First-principles data

Compound & Symmetry & Case & Method & Remark & Conduction-band effective mass [mₑ] & experiment \\
\hline
trigonal BeCdHgSe₃ & P3m1 & (0001) biaxial strain, ε = -1% & GGA-PBEsol & doubtful: the gap is so narrow that the bands may be inverted & 0.04 & - \\
orthorhombic CuAgCdSiSe₂Te₂ & Ama2 & - & HLE17 & - & 0.14 & - \\
C7H8S & P21 & - & rVV10 & - & 1.38 & - \\
C13H11Br2N2Sb & Cm & +2% biaxial strain in the (001) plane & GGA-PBEsol & doubtful & 3.46 & - \\
rhombohedral La₂PbZrO₆ & R3 & - & GGA-PBEsol & - & 2.29 & - \\
monoclinic ordered In₀.₁₂₅Ga₀.₁₂₅Al₀.₇₅Sb & Cm & - & GGA-PBEsol & - & 0.09 & - \\
orthorhombic Mo₂VReS₈ & Imm2 & (010) biaxial strain, ε = +1.2% & r2SCAN+D3(BJ) & - & 0.75 & - \\
monoclinic BeCdHgTe₃ & Cm & - & MN12-SX & - & 0.12 & - \\
CdZn3O4 & R-3m & - & LDA (VWN) & - & 0.15 & - \\
monoclinic ordered WTe₁.₇₅Se₀.₂₅ & Cm & - & rev-vdW-DF2 & doubtful & 0.46 & - \\
trigonal Al₆Se₅S & P3m1 & - & r2SCAN+D3(BJ) & - & 0.49 & - \\
ordered GeSe₀.₅Te₀.₅ & - & freestanding sheet, uniaxially strained by +3% along a shortest lattice vector, transverse dimensions unchanged & GLLB-SC & - & 0.12 & - \\
half-Heusler TiPtGe & F4̄3m & +1.5% [110] uniaxial strain & rSCAN & doubtful & 0.56 & - \\
SiC & P3m1 & +1% uniaxial strain along [1-100] & r2SCAN meta-GGA & - & 0.35 & unstrained SiC (phase not stated): electron mass 0.6 m_e \\
alpha-Mg₂C₃ & - & at p = 12 GPa & r2SCAN+rVV10 & - & 0.44 & - \\
hexagonal PF₃ & P6₃ & at p = 2 GPa & DFT-LDA & doubtful & 1.85 & - \\
monoclinic MgCd₂SSe₂ & Cm & - & GGA-PBEsol & - & 0.13 & - \\
ZnGa2SnN4 & Pm & - & SOGGA11 & - & 0.10 & - \\
In5P2As3 & I-4m2 & - & r2SCAN meta-GGA & - & 0.03 & - \\
tetragonal BaBiSe₂F & P4/nmm & - & GGA-PBEsol & - & 0.14 & - \\
K2TeI6 & R-3 & - & HSE12s & - & 0.51 & - \\
triclinic C₆H₈Al₂O₄ & P1̄ & - & rVV10 & - & 0.83 & - \\
triclinic C₂₀H₁₆Br₂ & P1̄ & (001) biaxial strain, ε = -0.75% & HISS & - & 1.62 & - \\
orthorhombic MgPb₂Hg₂Te₅ & Imm2 & - & GGA-PBEsol & doubtful & 0.40 & - \\
rhombohedral RbInS₂ & R3̄m & - & r2SCAN meta-GGA & - & 0.23 & - \\
hexagonal SrHOF & P6₃mc & - & GGA-PBEsol & - & 0.49 & - \\
Au2CdGeS4 & Pmn21 & - & r2SCAN meta-GGA & - & 0.49 & - \\
B2Sc3N4P & I-4m2 & - & r2SCAN meta-GGA & - & 0.53 & - \\
rhombohedral Se & R3̄ & at p = 1.5 GPa & PBEsol+D3+SOC & - & 0.34 & - \\
higher manganese silicide Mn₄Si₇ & - & +0.8% [001] uniaxial strain & TM & doubtful: the cell isn't fully relaxed & 1.91 & - \\
cubic Kr & Fm3̄m & at p = 3 GPa & rVV10 & - & 0.36 & Kr (solid, Fm-3m) at ambient pressure: electron mass 0.5 m_e (from Wannier series of methyl iodide impurity, impurity absorption spectra) \\
post-perovskite CaPtO₃ & - & - & LMBJ & doubtful & 1.42 & - \\